First-principles data

| compound | symmetry | system | theory | result |
|---|---|---|---|---|
| ordered Cs0.75Rb0.25I | Cmmm | in the unit cell of Cs3RbBr4 | hybrid DFT (HSE06) | calculated Eg (direct) 5.161 eV |
| Ni3Rh2 | Immm | biaxially strained by -0.5% in the (100) plane | optB88-vdW | calculated band-gap energy 0.00 eV |